| formula | case | method | result |
|---|---|---|---|
| sapphire (aluminum(III) oxide) | H_{i}–Hf_{Al} center, charge 0, atom: Al with 1 H at 1.77 Å and 6 O at 1.88 to 2.06 Å, 1.8 Å from the defect | r2SCAN meta-GGA | Bader charge of Al (ground state) 2.51 e; change in the Bader charge of Al (from the perfect crystal) 0.00 e |
| wurtzite aluminium nitride | Ge_{Al}–C_{N} center, q = 0 | r2SCAN meta-GGA | Bader charge of Al (mean over 2 atoms 3.7 Å from the defect's centre) 2.41 e; Bader charge of N (one atom 3.7 Å from the defect's centre) -2.41 e |